DFT results

Rb2Li2ZrS4 in C222, C222 order with 50% unlike pairs
functional: DFT (PBEsol)
energy relative to the C222 order with 100% unlike pairs: -2.251 meV/atom

ReSTe in F-43m, +3% biaxial strain in the (111) plane, other dimensions held
functional: PET-OMat-S (machine-learned potential)
energy relative to the unstrained cell: 20.43 meV/atom
mean in-plane stress, positive in tension: 4.737 GPa